VGeSi [No. 43], uniaxial strain ε = -0.75% along [100] by DFT (LDA) -> DOS near EF (about ±0.2 eV) 0.576 states/eV per atom